Calculated properties

Q: What does SOGGA give for SrHgF$_4$ (Cmcm) (remark: doubtful)?
A: The hole mass (harmonic mean over directions) is 2.079 m_e.

Q: What does DFT (PBEsol) give for BaCdTiSe$_4$ (P2$_1$/m)?
A: The hole mass (harmonic mean over directions) is 0.891 m_e.

Task: estimate the vdW-DF-C09 result for PCl$_2$ (P-1).
Answer: hole mass (harmonic mean over directions) 1.137 m_e, shear modulus (Hill average) 9.14 GPa, Young's modulus (Hill average) 22.71 GPa and Poisson's ratio (Hill average) 0.243

Task: estimate the v2-sregTM result for SrS (Pm-3m) (at 3 GPa).
Answer: hole mass (harmonic mean over directions) 0.430 m_e

Task: estimate the DFT (r2SCAN) result for Mg2C3 (Pnnm) (remark: doubtful).
Answer: hole mass (harmonic mean over directions) 1.247 m_e

Task: estimate the r²SCAN+D3(BJ) result for C22H12Se4 (P-1) (remark: doubtful).
Answer: hole mass (harmonic mean over directions) 2.341 m_e

Task: estimate the DFT (PBEsol) result for ZnGaAlS4 (I-4) (+2.4% biaxial strain in the (001) plane, other dimensions held).
Answer: hole mass (harmonic mean over directions) 0.590 m_e, energy relative to the unstrained cell 6.547 meV/atom and mean in-plane stress, positive in tension 2.217 GPa

Task: estimate the r²SCAN+rVV10 result for SnGeSTe (Pm).
Answer: hole mass (harmonic mean over directions) 0.268 m_e

Q: What does DFT (PBEsol) give for LaAgF$_4$ (P4/mmm) (remark: doubtful)?
A: The hole mass (harmonic mean over directions) is 6.448 m_e.

Q: What does HSE06+D3 give for C$_6$H$_4$F$_4$Br$_2$N$_2$ (P-1) (remark: doubtful)?
A: The hole mass (harmonic mean over directions) is 2.114 m_e.

Q: What does rev-vdW-DF2 give for InS (P63/mmc)?
A: The hole mass (harmonic mean over directions) is 0.226 m_e.

Task: estimate the DFT (r2SCAN) result for wurtzite ZnO (P6$_3$mc) ([11-20]–[1-100] shear strain: +2.25%).
Answer: hole mass (harmonic mean over directions) 0.602 m_e, energy relative to the unstrained cell 0.764 meV/atom and shear stress 0.888 GPa
In experiments on unstrained ZnO (wurtzite, P63mc), the hole mass is 0.59 m_e.

Q: What does r²SCAN+D3(BJ) give for InGa$_7$Se$_7$S (P3m1) (+1% (0001) biaxial strain)?
A: The hole mass (harmonic mean over directions) is 0.310 m_e, the energy relative to the unstrained cell is 1.736 meV/atom and the mean in-plane stress, positive in tension is 1.224 GPa.

Q: What does DFT (PBEsol) give for HfGeN2O (Cc) (-1% biaxial strain in the (001) plane)?
A: The hole mass (harmonic mean over directions) is 2.442 m_e, the energy relative to the unstrained cell is 1.866 meV/atom and the mean in-plane stress, positive in tension is -1.629 GPa.

Task: estimate the DFT (PBEsol) result for RbCaClBr$_2$ (Cmcm).
Answer: hole mass (harmonic mean over directions) 1.202 m_e, shear modulus (Hill average) 10.68 GPa, Young's modulus (Hill average) 27.50 GPa, Poisson's ratio (Hill average) 0.287 and longitudinal speed of sound in a polycrystal 3.244 km/s

Q: What does DFT (PBEsol) give for BaBiBS$_4$ (C2/m)?
A: The hole mass (harmonic mean over directions) is 0.685 m_e.